Task: estimate the r2SCAN+rVV10 result for triclinic C16H16N2O2 (P-1).
Answer: formation energy per atom -0.17 eV atom⁻¹

Task: estimate the r²SCAN result for tetragonal RbNa2CuO2 (I4mm).
Answer: formation energy per atom -1.22 eV atom⁻¹

Q: What does r²SCAN give for CaB2S4 (P21/c)?
A: The formation energy per atom is -1.05 eV atom⁻¹.

Task: estimate the r2SCAN+rVV10 result for tetragonal Eu2HI2F (P-4m2).
Answer: formation energy per atom -2.21 eV atom⁻¹

Q: What does r²SCAN give for tetragonal Ti2PtGa2 (P4/mbm)?
A: The formation energy per atom is -0.71 eV atom⁻¹.

Task: estimate the r2SCAN+U+rVV10 result for trigonal NiTcBr6 (P-31m).
Answer: formation energy per atom -0.58 eV atom⁻¹

Q: What does r²SCAN give for tetragonal Ba2MgZn4Ge3 (P-4m2)?
A: The formation energy per atom is -0.39 eV atom⁻¹.

Task: estimate the r²SCAN result for tetragonal Ca2Ni3IrP4 (P-4m2).
Answer: formation energy per atom -0.88 eV atom⁻¹

Q: What does r²SCAN give for monoclinic strontium tellurate (P2/c)?
A: The formation energy per atom is -1.89 eV atom⁻¹.

Task: estimate the r²SCAN result for orthorhombic RbCuPu2S4 (Cmcm).
Answer: formation energy per atom -1.76 eV atom⁻¹

Q: What does r²SCAN give for rhombohedral CsTl(BH4)2 (R-3m)?
A: The formation energy per atom is -0.27 eV atom⁻¹.

Q: What does r2SCAN+rVV10 give for monoclinic La4IrPtSe2 (P2/m)?
A: The formation energy per atom is -1.60 eV atom⁻¹.

Task: estimate the r²SCAN result for hexagonal Hf5NiSn3 (P63/mcm).
Answer: formation energy per atom -0.45 eV atom⁻¹

Task: estimate the r²SCAN result for La2Mg3Co2Al (Cm).
Answer: formation energy per atom -0.11 eV atom⁻¹

Q: What does r²SCAN give for tetragonal Sc2CuAu3 (P4mm)?
A: The formation energy per atom is -0.73 eV atom⁻¹.

Task: estimate the r²SCAN result for HfAuAl2 (P4/mmm).
Answer: formation energy per atom -0.53 eV atom⁻¹

Task: estimate the r²SCAN result for cubic CeRhSb (F-43m).
Answer: formation energy per atom -1.06 eV atom⁻¹

Q: What does r2SCAN+rVV10 give for Y6IrSb2 (P-62m)?
A: The formation energy per atom is -0.92 eV atom⁻¹.

Q: What does r²SCAN give for HfNbSnB (P-3m1)?
A: The formation energy per atom is -0.55 eV atom⁻¹.

Task: estimate the r2SCAN+rVV10 result for triclinic KUH2Cl8 (P-1).
Answer: formation energy per atom -1.61 eV atom⁻¹

Q: What does r2SCAN+U give for tetragonal CrSnO4 (I-4m2)?
A: The formation energy per atom is -1.86 eV atom⁻¹.

Task: estimate the r²SCAN result for hollandite KIr4O8 (C2/m).
Answer: formation energy per atom -0.98 eV atom⁻¹

Task: estimate the r²SCAN result for monoclinic CaLaY2S4 (P2/m).
Answer: formation energy per atom -2.34 eV atom⁻¹

Task: estimate the r²SCAN result for monoclinic V5Se2S2 (C2/m).
Answer: formation energy per atom -0.97 eV atom⁻¹